Relaxed structures from a DFT study of HfCp(NMe2)3 adsorbed on bare Al(111)

They can include metastable forms and reference structures, such as a clean host or a free molecule. Learned potentials proposed many of the starting structures, and made any amorphous part.

A slab (Al64C11H23HfN3), relaxed in r2SCAN+rVV10 with the first 32 atoms held:
102
Lattice="11.281 0 0 -5.6405 9.7697 0 0 0 31" pbc="T T F"
Al 0 1.628 5
Al 2.82 1.628 5
Al 5.641 1.628 5
Al 8.461 1.628 5
Al -1.41 4.071 5
Al 1.41 4.071 5
Al 4.23 4.071 5
Al 7.051 4.071 5
Al -2.82 6.513 5
Al 0 6.513 5
Al 2.82 6.513 5
Al 5.641 6.513 5
Al -4.23 8.956 5
Al -1.41 8.956 5
Al 1.41 8.956 5
Al 4.23 8.956 5
Al 1.41 0.814 7.303
Al 4.23 0.814 7.303
Al 7.051 0.814 7.303
Al 9.871 0.814 7.303
Al 0 3.257 7.303
Al 2.82 3.257 7.303
Al 5.641 3.257 7.303
Al 8.461 3.257 7.303
Al -1.41 5.699 7.303
Al 1.41 5.699 7.303
Al 4.23 5.699 7.303
Al 7.051 5.699 7.303
Al -2.82 8.141 7.303
Al 0 8.141 7.303
Al 2.82 8.141 7.303
Al 5.641 8.141 7.303
Al 2.808 0 9.615
Al 8.451 0.004 9.627
Al 11.277 0.002 9.62
Al 1.4 2.445 9.606
Al 4.214 2.449 9.617
Al 7.04 2.447 9.625
Al 9.862 2.449 9.627
Al -2.832 4.906 9.639
Al -0.013 4.918 9.613
Al 2.814 4.889 9.609
Al 5.625 4.894 9.612
Al -4.234 7.337 9.616
Al 1.373 7.319 9.618
Al 4.219 7.335 9.604
Al -0.021 9.768 9.632
Al -1.406 7.318 9.665
Al -0.006 1.638 11.944
Al 2.801 1.638 11.931
Al 5.617 1.639 11.945
Al -1.412 4.117 11.933
Al 1.38 4.107 11.88
Al 4.214 4.08 11.937
Al 7.027 4.086 11.939
Al 2.775 6.521 11.892
Al 5.619 6.524 11.909
Al 1.377 8.934 11.933
Al -4.247 8.964 11.926
Al 4.22 8.956 11.942
Al 8.449 1.638 11.98
Al -2.805 6.533 12.004
Al -1.417 8.929 11.954
Al -0.038 6.541 12.783
H 1.266 4.493 14.649
H -0.133 9.734 14.619
H 7.814 4.87 14.675
H 2.362 6.464 14.702
H 6.33 6.798 14.738
H -0.483 4.344 14.782
N 0.238 6.353 14.82
H -2.794 9.696 14.839
H 1.563 8.024 14.918
C 0.378 4.907 15.143
C 1.529 6.974 15.206
C -0.688 9.576 15.534
C 8.104 5.167 15.692
C 6.774 7.145 15.681
H -4.505 8.233 15.662
C -2.094 9.574 15.655
N -3.172 6.617 15.843
H -2.186 4.737 15.886
H 0.483 4.757 16.224
Hf -1.308 7.242 16.234
H 1.706 6.883 16.285
H 7.408 4.695 16.4
H 6.117 6.804 16.495
C -0.137 9.362 16.823
C -2.414 9.346 17.015
H 0.916 9.322 17.059
H -3.406 9.264 17.431
C -1.204 9.226 17.74
N -0.847 6.205 17.937
H -2.66 5.156 18.167
H 0.979 7.224 18.244
C -1.703 5.29 18.666
C 0.351 6.464 18.71
H -1.232 4.302 18.778
H 0.963 5.556 18.819
H -1.114 9.037 18.798
H -1.905 5.667 19.68
H 0.107 6.812 19.726

A slab (Al64C11H23HfN3), relaxed in r2SCAN+rVV10 with the first 32 atoms held:
102
Lattice="11.281 0 0 -5.6405 9.7697 0 0 0 31" pbc="T T F"
Al 0 1.628 5
Al 2.82 1.628 5
Al 5.641 1.628 5
Al 8.461 1.628 5
Al -1.41 4.071 5
Al 1.41 4.071 5
Al 4.23 4.071 5
Al 7.051 4.071 5
Al -2.82 6.513 5
Al 0 6.513 5
Al 2.82 6.513 5
Al 5.641 6.513 5
Al -4.23 8.956 5
Al -1.41 8.956 5
Al 1.41 8.956 5
Al 4.23 8.956 5
Al 1.41 0.814 7.303
Al 4.23 0.814 7.303
Al 7.051 0.814 7.303
Al 9.871 0.814 7.303
Al 0 3.257 7.303
Al 2.82 3.257 7.303
Al 5.641 3.257 7.303
Al 8.461 3.257 7.303
Al -1.41 5.699 7.303
Al 1.41 5.699 7.303
Al 4.23 5.699 7.303
Al 7.051 5.699 7.303
Al -2.82 8.141 7.303
Al 0 8.141 7.303
Al 2.82 8.141 7.303
Al 5.641 8.141 7.303
Al 0 0.007 9.616
Al 2.805 0.007 9.609
Al 5.627 0.007 9.621
Al 8.446 0.002 9.614
Al 9.866 2.447 9.621
Al 1.402 2.454 9.618
Al 4.21 2.454 9.621
Al 7.033 2.453 9.626
Al -0.006 4.92 9.618
Al 2.809 4.903 9.633
Al 5.623 4.898 9.621
Al 8.444 4.897 9.617
Al -1.4 7.323 9.614
Al 4.214 7.325 9.619
Al 7.039 7.34 9.614
Al 1.383 7.312 9.658
Al 2.803 1.639 11.943
Al -1.409 4.11 11.9
Al 1.367 4.13 11.918
Al 4.213 4.081 11.92
Al -2.801 6.528 11.916
Al 5.633 6.525 11.94
Al -1.416 8.943 11.894
Al 1.368 8.933 11.942
Al -4.241 8.965 11.938
Al 4.22 8.964 11.901
Al -0.005 1.644 11.958
Al 5.617 1.639 11.961
Al 8.446 1.641 11.952
Al 7.03 4.087 11.955
Al 2.782 6.536 12.006
Al 0.026 6.527 12.775
H 2.443 9.477 14.576
H 1.688 3.639 14.667
H -2.05 5.401 14.707
H -2.031 7.678 14.678
H 4.651 8.447 14.707
N -0.242 6.526 14.822
H -0.562 8.636 14.845
H -0.591 4.421 14.89
H 4.03 4.908 14.876
C -1.07 5.351 15.198
C -1.055 7.721 15.178
C 2.096 4.066 15.573
C 2.308 9.109 15.602
C 3.344 4.715 15.69
H 4.89 6.989 15.671
C 4.396 7.959 15.658
N 2.965 7.824 15.799
H 1.227 9.043 15.786
Hf 1.572 6.445 16.207
H 8.342 0.1 16.291
H -1.253 5.324 16.28
H -1.218 7.776 16.259
H 4.813 8.581 16.464
C 1.494 4.04 16.857
C 3.511 5.097 17.042
H 0.537 3.6 17.096
H 4.352 5.636 17.453
C 2.373 4.671 17.767
N 0.729 7.225 17.898
H 1.96 8.92 18.113
H -0.514 5.546 18.212
C 1.151 8.405 18.626
C -0.246 6.494 18.682
H 2.197 4.825 18.82
H -1.175 7.071 18.808
H 0.32 9.116 18.756
H 1.508 8.14 19.633
H 0.135 6.268 19.691

A slab (Al64C11H23HfN3), relaxed in r2SCAN+rVV10 with the first 32 atoms held:
102
Lattice="11.281 0 0 -5.6405 9.7697 0 0 0 31" pbc="T T F"
Al 0 1.628 5
Al 2.82 1.628 5
Al 5.641 1.628 5
Al 8.461 1.628 5
Al -1.41 4.071 5
Al 1.41 4.071 5
Al 4.23 4.071 5
Al 7.051 4.071 5
Al -2.82 6.513 5
Al 0 6.513 5
Al 2.82 6.513 5
Al 5.641 6.513 5
Al -4.23 8.956 5
Al -1.41 8.956 5
Al 1.41 8.956 5
Al 4.23 8.956 5
Al 1.41 0.814 7.303
Al 4.23 0.814 7.303
Al 7.051 0.814 7.303
Al 9.871 0.814 7.303
Al 0 3.257 7.303
Al 2.82 3.257 7.303
Al 5.641 3.257 7.303
Al 8.461 3.257 7.303
Al -1.41 5.699 7.303
Al 1.41 5.699 7.303
Al 4.23 5.699 7.303
Al 7.051 5.699 7.303
Al -2.82 8.141 7.303
Al 0 8.141 7.303
Al 2.82 8.141 7.303
Al 5.641 8.141 7.303
Al 2.807 0.002 9.612
Al 5.62 0 9.63
Al 8.45 0.005 9.628
Al 11.276 0.004 9.619
Al 1.397 2.449 9.609
Al 7.04 2.449 9.624
Al 4.212 2.452 9.615
Al 9.861 2.45 9.628
Al -2.832 4.906 9.637
Al -0.014 4.919 9.616
Al 2.811 4.891 9.613
Al 5.624 4.895 9.611
Al -4.235 7.338 9.613
Al 1.373 7.32 9.62
Al 4.217 7.336 9.605
Al -1.406 7.32 9.663
Al -0.009 1.642 11.948
Al 2.798 1.644 11.926
Al 5.614 1.643 11.937
Al -1.417 4.12 11.934
Al 1.375 4.114 11.892
Al 4.211 4.083 11.936
Al 7.026 4.087 11.937
Al 2.772 6.525 11.899
Al 5.618 6.525 11.907
Al 1.375 8.935 11.933
Al -4.248 8.969 11.92
Al 4.219 8.958 11.945
Al 8.446 1.639 11.981
Al -2.808 6.537 11.994
Al -1.421 8.935 11.952
Al -0.048 6.552 12.79
H 5.596 0.013 14.598
H 1.153 4.477 14.684
H 7.705 5.072 14.668
H 2.327 6.407 14.725
H 6.31 7.073 14.715
H 2.935 0.087 14.816
H -0.601 4.399 14.811
N 0.2 6.378 14.83
H 1.588 7.999 14.918
C 0.28 4.932 15.17
C 1.512 6.953 15.217
C -0.606 9.654 15.513
C -2.012 9.711 15.633
C 8.006 5.36 15.684
C 6.762 7.394 15.664
H -4.471 8.481 15.653
N -3.208 6.809 15.83
H -2.303 4.889 15.882
Hf -1.319 7.353 16.223
H 0.374 4.789 16.253
H 1.679 6.869 16.299
H 7.29 4.921 16.392
H 6.087 7.075 16.472
C -0.067 9.425 16.804
H 0.984 9.345 17.041
C -2.342 9.505 16.994
H -3.337 9.467 17.409
C -1.139 9.339 17.72
N -0.925 6.311 17.939
H -2.797 5.373 18.171
H 0.955 7.228 18.241
C -1.842 5.469 18.682
C 0.279 6.518 18.719
H -1.429 4.46 18.831
H -1.058 9.154 18.78
H 0.835 5.578 18.856
H -2.037 5.887 19.681
H 0.046 6.906 19.723

The free adsorbate (C11H23HfN3), relaxed in r2SCAN+rVV10:
38
C11H23HfN3
Hf -0.012 0.317 -0.003
C 0.815 2.613 0.598
C 0.573 2.666 -0.793
C -0.818 2.535 -0.998
C -1.44 2.415 0.269
C -0.432 2.462 1.256
H 1.779 2.674 1.083
H 1.32 2.764 -1.566
H -1.314 2.529 -1.957
H -2.497 2.288 0.449
H -0.578 2.384 2.322
C 1.354 -1.433 -2.173
N 1.493 -0.373 -1.194
C 2.835 0.167 -1.215
H 0.341 -1.837 -2.167
H 1.568 -1.073 -3.191
H 2.053 -2.259 -1.97
H 3.582 -0.613 -1.003
H 3.09 0.597 -2.197
H 2.959 0.949 -0.463
C -1.794 -2.065 -0.36
N -1.698 -0.642 -0.653
C -2.888 -0.212 -1.353
H -0.913 -2.414 0.182
H -2.68 -2.29 0.254
H -1.882 -2.658 -1.283
H -3.795 -0.402 -0.758
H -2.852 0.852 -1.582
H -3.012 -0.754 -2.302
C -0.55 -0.631 2.827
N 0.403 -0.668 1.738
C 1.613 -1.358 2.123
H -0.162 -0.089 3.705
H -1.48 -0.143 2.519
H -0.812 -1.645 3.165
H 2.312 -1.395 1.287
H 1.402 -2.393 2.435
H 2.116 -0.867 2.971

A slab (Al64C11H23HfN3), relaxed in rev-vdW-DF2 with the first 32 atoms held:
102
Lattice="11.4311 0 0 -5.7155 9.8996 0 0 0 31.4123" pbc="T T F"
Al 0 1.65 5.066
Al 2.857 1.65 5.066
Al 5.716 1.65 5.066
Al 8.573 1.65 5.066
Al -1.429 4.125 5.066
Al 1.429 4.125 5.066
Al 4.286 4.125 5.066
Al 7.145 4.125 5.066
Al -2.857 6.6 5.066
Al 0 6.6 5.066
Al 2.857 6.6 5.066
Al 5.716 6.6 5.066
Al -4.286 9.075 5.066
Al -1.429 9.075 5.066
Al 1.429 9.075 5.066
Al 4.286 9.075 5.066
Al 1.429 0.825 7.4
Al 4.286 0.825 7.4
Al 7.145 0.825 7.4
Al 10.002 0.825 7.4
Al 0 3.3 7.4
Al 2.858 3.3 7.4
Al 5.716 3.3 7.4
Al 8.573 3.3 7.4
Al -1.429 5.775 7.4
Al 1.429 5.775 7.4
Al 4.286 5.775 7.4
Al 7.145 5.775 7.4
Al -2.857 8.249 7.4
Al 0 8.249 7.4
Al 2.858 8.249 7.4
Al 5.716 8.249 7.4
Al 1.438 2.467 9.734
Al 4.292 2.471 9.749
Al 2.872 4.941 9.739
Al 5.722 4.944 9.74
Al 0.005 4.979 9.75
Al -4.269 7.423 9.736
Al 4.293 7.422 9.728
Al -5.701 9.893 9.75
Al -2.85 9.889 9.737
Al -1.417 2.469 9.761
Al 7.157 2.467 9.76
Al -2.846 4.961 9.775
Al -1.407 7.403 9.799
Al 1.403 7.402 9.752
Al 0.001 9.886 9.764
Al 2.87 9.894 9.76
Al 1.43 4.151 12.045
Al 2.838 6.587 12.05
Al 0.032 1.643 12.119
Al 2.874 1.641 12.098
Al 5.731 1.639 12.119
Al 4.304 4.115 12.111
Al 7.161 4.12 12.107
Al -1.386 4.16 12.104
Al 5.728 6.592 12.063
Al -1.398 9.017 12.114
Al 1.43 9.022 12.097
Al -4.264 9.063 12.081
Al 4.312 9.054 12.113
Al 8.601 1.639 12.163
Al -2.793 6.607 12.179
Al -0.008 6.61 12.975
H 1.312 4.553 14.828
H 7.914 4.961 14.766
H 2.42 6.538 14.841
H 6.466 6.939 14.803
H -0.091 9.816 14.772
H -0.448 4.414 15.011
N 0.293 6.426 15.035
H -2.77 9.816 14.954
H 1.621 8.11 15.076
C 0.433 4.977 15.353
C 1.598 7.053 15.375
C -0.666 9.659 15.685
C 8.205 5.258 15.793
C 6.903 7.264 15.768
H -4.515 8.361 15.77
C -2.079 9.674 15.785
N -3.199 6.713 15.942
H -2.236 4.809 15.995
H 0.565 4.817 16.437
Hf -1.324 7.322 16.377
H 7.489 4.795 16.5
H 1.818 6.973 16.456
H 6.222 6.912 16.57
C -0.136 9.428 16.985
C -2.424 9.442 17.144
H 0.921 9.372 17.241
H -3.431 9.377 17.548
C -1.223 9.301 17.889
N -0.968 6.263 18.1
H 0.969 7.097 18.349
H -2.888 5.407 18.352
C -1.928 5.494 18.874
C 0.248 6.452 18.872
H -1.152 9.112 18.957
H -1.553 4.47 19.079
H 0.755 5.487 19.069
H -2.119 5.97 19.858
H 0.037 6.918 19.858

A slab (Al64C11H23HfN3), relaxed in vdW-DF2 with the first 32 atoms held:
102
Lattice="11.5698 0 0 -5.7849 10.0198 0 0 0 31.7936" pbc="T T F"
Al 0 1.67 5.128
Al 2.892 1.67 5.128
Al 5.785 1.67 5.128
Al 8.678 1.67 5.128
Al -1.446 4.175 5.128
Al 1.446 4.175 5.128
Al 4.338 4.175 5.128
Al 7.231 4.175 5.128
Al -2.892 6.68 5.128
Al 0 6.68 5.128
Al 2.892 6.68 5.128
Al 5.785 6.68 5.128
Al -4.338 9.185 5.128
Al -1.446 9.185 5.128
Al 1.446 9.185 5.128
Al 4.338 9.185 5.128
Al 1.446 0.835 7.49
Al 4.338 0.835 7.49
Al 7.231 0.835 7.49
Al 10.124 0.835 7.49
Al 0 3.34 7.49
Al 2.892 3.34 7.49
Al 5.785 3.34 7.49
Al 8.678 3.34 7.49
Al -1.446 5.845 7.49
Al 1.446 5.845 7.49
Al 4.338 5.845 7.49
Al 7.231 5.845 7.49
Al -2.892 8.349 7.49
Al 0 8.349 7.49
Al 2.892 8.349 7.49
Al 5.785 8.349 7.49
Al 1.476 2.49 9.849
Al -4.311 7.505 9.849
Al 4.352 7.499 9.846
Al -1.42 2.487 9.887
Al 4.364 2.492 9.873
Al 7.261 2.487 9.897
Al -2.853 5.011 9.913
Al 0.021 5.027 9.873
Al 2.915 4.995 9.864
Al 5.804 4.995 9.86
Al -1.421 7.489 9.91
Al 1.435 7.485 9.877
Al -5.754 10.002 9.861
Al -2.87 10 9.851
Al 0.024 9.994 9.904
Al 2.92 10.01 9.887
Al 1.471 4.193 12.209
Al 2.865 6.648 12.228
Al 5.805 6.663 12.211
Al -4.307 9.154 12.227
Al 0.062 1.644 12.268
Al 2.932 1.642 12.253
Al 5.83 1.642 12.317
Al 8.735 1.648 12.345
Al -1.342 4.215 12.303
Al 4.379 4.152 12.267
Al 7.281 4.163 12.281
Al -1.402 9.104 12.282
Al 1.455 9.092 12.294
Al 4.376 9.146 12.263
Al -2.799 6.675 12.356
Al 0.006 6.674 13.387
H 8.328 4.435 15.25
H 1.557 4.726 15.22
H 6.728 6.298 15.157
H -0.391 9.853 15.229
H 2.473 6.861 15.257
H -3.05 9.531 15.335
H -0.157 4.411 15.488
N 0.369 6.497 15.525
H 1.521 8.316 15.568
C 0.679 5.04 15.795
C 1.633 7.265 15.834
C 7.078 6.676 16.126
H 6.998 7.761 16.109
C -0.966 9.647 16.119
C -2.377 9.491 16.179
C 8.55 4.765 16.272
N -3.106 6.244 16.386
H -2.024 4.398 16.535
H 7.831 4.282 16.949
H 0.882 4.871 16.858
H 6.4 6.284 16.898
Hf -1.352 7.187 16.887
H 1.899 7.189 16.895
C -0.452 9.526 17.445
C -2.737 9.263 17.539
H 0.585 9.614 17.732
H -3.736 9.104 17.915
C -1.548 9.295 18.325
N -0.845 6.184 18.636
H -2.619 5.052 18.909
H 0.984 7.254 18.86
C -1.688 5.27 19.426
C 0.364 6.537 19.401
H -1.49 9.164 19.394
H -1.167 4.321 19.62
H 0.982 5.649 19.597
H -1.938 5.711 20.404
H 0.107 6.984 20.375
